HSE06@PBE gives a sheet of In4Se3S (remark: doubtful) an ionization energy of 6.42 eV. HSE06@PBE predicts that a sheet of Ga2SeS (+1.5% biaxial strain in its plane) (remark: doubtful) has an ionization energy of 6.35 eV. HSE06 predicts that a sheet of MoSe2 (molybdenum selenide) (+1.5% biaxial strain in its plane) has an ionization energy of 5.81 eV. HSE06@PBE predicts that a sheet of GeS has an ionization energy of 4.92 eV. r²SCAN predicts that a sheet of MoW3Se8 (molybdenum tungsten selenide) (+3% biaxial strain in its plane) has an ionization energy of 5.44 eV. r²SCAN gives a sheet of CdSe (cadmium selenide) (remark: doubtful) an ionization energy of 6.10 eV. PBE0@PBE gives a sheet of CdCl2 an ionization energy of 9.30 eV. PBEsol gives a sheet of SnSSe an ionization energy of 6.14 eV. PBEsol gives a sheet of GeTaVS6 an ionization energy of 5.61 eV. revTPSS gives a sheet of MoO3 (molybdenum oxide) (-1.2% biaxial strain in its plane) an ionization energy of 8.46 eV. r²SCAN gives a sheet of GeAsSe (+3% biaxial strain in its plane) an ionization energy of 5.95 eV. PBE gives a sheet of InSbTe3 (-1.5% biaxial strain in its plane) (remark: doubtful) an ionization energy of 4.67 eV. PBE predicts that a sheet of GaP has an ionization energy of 5.33 eV. HSEsol predicts that a sheet of V2O5 (vanadium oxide) (+1.5% biaxial strain in its plane) has an ionization energy of 9.83 eV. PBE+D3(BJ) gives a sheet of LiO4Br (on the lattice of LiO4I) an ionization energy of 8.20 eV. LDA predicts that a sheet of WMoS3Se (+0.8% uniaxial strain in its plane, at right angles to a shortest lattice vector) (remark: doubtful) has an ionization energy of 6.10 eV. revPBE predicts that a sheet of MnCl2 (manganese chloride) (on the lattice of CoCl2) has an ionization energy of 6.22 eV. PBE predicts that a sheet of Bi2S3 (on the lattice of Bi2Se3) has an ionization energy of 6.52 eV. LDA gives a sheet of GaSe (on the lattice of GaTe) an ionization energy of 5.60 eV. LDA predicts that a sheet of CdBr2 (cadmium bromide) (on the lattice of CdCl2) has an ionization energy of 7.17 eV. HSE06@PBE gives a sheet of MgCdCl4 (magnesium cadmium chloride) (-0.75% biaxial strain in its plane) an ionization energy of 8.83 eV. LDA predicts that a sheet of SnPbSSe (+0.75% biaxial strain in its plane) (remark: doubtful) has an ionization energy of 4.92 eV. r²SCAN gives a sheet of CoCl2 an ionization energy of 6.94 eV. PBE gives a sheet of MoSTe (-1% uniaxial strain along a shortest lattice vector) (remark: doubtful) an ionization energy of 5.84 eV. PBEsol predicts that a sheet of WMoO6 (tungsten molybdenum oxide) (-2% uniaxial strain in its plane, at right angles to a shortest lattice vector) (remark: doubtful) has an ionization energy of 8.45 eV. r²SCAN predicts that a sheet of WSe2 (tungsten selenide) (+2% biaxial strain in its plane) has an ionization energy of 5.44 eV. HSE06@PBE gives a sheet of MoS2 (molybdenum sulfide) an ionization energy of 6.04 eV. PBE predicts that a sheet of BiSbSe3 (remark: doubtful) has an ionization energy of 5.89 eV. PBEsol gives a sheet of AlS (aluminum sulfide) (on the lattice of AlSe) an ionization energy of 5.35 eV. HSE06@PBE gives a sheet of Sb2Te3 (+2% uniaxial strain in its plane, at right angles to a shortest lattice vector) an ionization energy of 4.95 eV. SCAN gives a sheet of Bi2Te2Se (-0.8% biaxial strain in its plane) (remark: doubtful: the k-points may have missed a band edge, or a crossing of bands) an ionization energy of 5.40 eV. PBEsol predicts that a sheet of CdGeBr6 has an ionization energy of 6.92 eV.